Computed values

PbSnS<sub>2</sub> (space group Amm2) / TPSS / theoretical direct gap E<sub>g</sub>,dir 0.904 eV
TaMoReSe<sub>6</sub> (space group Cm), +1.5% shear strain between [001] and [010] / vdW-DF-C09 / theoretical direct gap E<sub>g</sub>,dir 0.976 eV
C<sub>14</sub>H<sub>6</sub>Mn<sub>2</sub>O<sub>6</sub> (space group P-1), at 1.5 GPa / HSE06+D3 / theoretical direct gap E<sub>g</sub>,dir 3.941 eV
carbon dioxide (space group R-3m) / HSE06+D3 / theoretical direct gap E<sub>g</sub>,dir 9.074 eV / harmonic average of the effective mass of holes over crystal directions 3.158 m₀ / shear modulus (VRH average) 3.48 GPa / Hill-averaged Young's modulus 8.64 GPa / elastic constant C<sub>11</sub> 12.22 GPa / elastic constant C<sub>12</sub> 5.67 GPa [observed: CO2 (solid, Pa-3): Young's modulus = 13.12 GPa (80 K)]
NaNCO (space group R3m), at 4 GPa / GW (G0W0@PBE) / theoretical direct gap E<sub>g</sub>,dir 7.970 eV
XeC<sub>2</sub>O<sub>4</sub>F<sub>2</sub> (space group C2/m), at 1 GPa / RS-DDH / theoretical direct gap E<sub>g</sub>,dir 7.101 eV
Nb<sub>3</sub>VO<sub>10</sub> (space group P1), -0.8% biaxial strain in the (001) plane / HSE06 hybrid DFT / theoretical direct gap E<sub>g</sub>,dir 3.556 eV
YAgSSe (space group P2<sub>1</sub>) / r2SCAN meta-GGA / theoretical direct gap E<sub>g</sub>,dir 1.422 eV